First-principles data

Compound & Symmetry & Method & Poisson's ratio (Hill average) & Longitudinal speed of sound in a polycrystal [km/s] & Transverse speed of sound in a polycrystal [km/s] & Elastic Debye temperature [K] \\
\hline
ordered Ba0.5Sr0.5TiO3 & Fm-3m & r2SCAN+rVV10 & 0.232 & 7.920 & 4.677 & 668.4 \\